Calculated properties

| Formula | Space group | Method | Result |
|---|---|---|---|
| Ni2RhCo | Fm-3m | GGA-PBEsol | ρ 10.10 g/cm³; average nearest-neighbor distance 2.462 angstrom; a-axis lattice constant 5.685 angstrom; mean bond length between the Ni site and its 8 nearest neighbours 2.462 angstrom |
| Sn2Co2NbSc | R3m, No. 160 | DFT-LDA | ρ 7.841 g/cm³; average nearest-neighbor distance 2.534 angstrom; a-axis lattice constant 4.151 angstrom; length of lattice vector c 21.00 angstrom; mean radius of the first coordination shell around the tin site 2.726 angstrom |